Computed values

When orthorhombic Y2Ir2Zn [No. 71] is calculated with PBEsol, the lowest optical phonon at the zone centre (negative if imaginary) is 90.75 cm⁻¹, the electron-phonon coupling constant λ is 0.373 and the electrons' mean free path at 300 K is 7.063 nm.
We ran PBEsol on La4Pd2Zn2BC [I4/mmm] and found that its lowest optical phonon at the zone centre (negative if imaginary) is -26.81 cm⁻¹.
We ran PBE0 on rhombohedral YCrF6 [No. 148] and found that its lowest optical phonon at the zone centre (negative if imaginary) is 16.62 cm⁻¹.
We ran PBEsol on hexagonal Ca6SeS5 [No. 189] and found that its lowest optical phonon at the zone centre (negative if imaginary) is 123.4 cm⁻¹, its mean electronic relative permittivity is 5.238, its long-wavelength refractive index (mean over directions) is 2.289 and its birefringence (extraordinary less ordinary index) is 0.018.
We ran PET-OMAD-S (machine-learned potential) on orthorhombic In2Al2As3Bi [No. 38] and found that its lowest optical phonon at the zone centre (negative if imaginary) is 26.66 cm⁻¹, its mean lattice thermal conductivity at 300 K is 5.857 W/(m K) and its mean lattice thermal conductivity at 300 K with a single isotope of each element is 5.860 W/(m K).
When tetragonal RuAuZn2 [No. 123] is calculated with PBEsol, the lowest optical phonon at the zone centre (negative if imaginary) is 101.4 cm⁻¹, the resistivity from phonons at 300 K (in the basal plane) is 5.031 μΩ cm, the resistivity from phonons at 300 K (along c) is 11.96 μΩ cm, the electron-phonon coupling constant λ is 0.141 and the electrons' mean free path at 300 K is 20.09 nm.
When cubic strontium aluminum niobate [No. 225] (+1% equibiaxial strain in (001)) is calculated with PBEsol, the lowest optical phonon at the zone centre (negative if imaginary) is -43.22 cm⁻¹.
We ran r²SCAN on rhombohedral ordered Sc0.25In0.5Al0.25N [No. 166] (pressurized to 8 GPa) and found that its lowest optical phonon at the zone centre (negative if imaginary) is 103.1 cm⁻¹, its mean lattice thermal conductivity at 300 K is 10.92 W/(m K), its lattice thermal conductivity across the c axis at 300 K is 11.78 W/(m K), its lattice thermal conductivity along the c axis at 300 K is 9.211 W/(m K) and its mean lattice thermal conductivity at 300 K with a single isotope of each element is 10.93 W/(m K).
We ran PBEsol on cubic HfRuIrAl [No. 216] (uniaxial strain ∥ [111]: +1%) and found that its lowest optical phonon at the zone centre (negative if imaginary) is 168.9 cm⁻¹.
We ran SevenNet-l3i5 (machine-learned potential) on tetragonal Hf3Nb5Ru4 [No. 139] (+2% axial strain along [001] at fixed cross-section) and found that its lowest optical phonon at the zone centre (negative if imaginary) is -52.40 cm⁻¹.
When tetragonal Ir2InGe [No. 123] is calculated with HSE06, the lowest optical phonon at the zone centre (negative if imaginary) is 31.97 cm⁻¹.
In the lab, unstrained PbTiO3 (P4mm) shows an electronic permittivity of 7 (300 K). In the lab, unstrained PbTiO3 (tetragonal, P4mm) shows a refractive index of 2.75 (at 589 nm). When tetragonal PTO (strained +0.75% in shear between [001] and [100]) is calculated with r²SCAN, the lowest optical phonon at the zone centre (negative if imaginary) is 98.90 cm⁻¹, the mean electronic relative permittivity is 5.936 and the long-wavelength refractive index (mean over directions) is 2.436.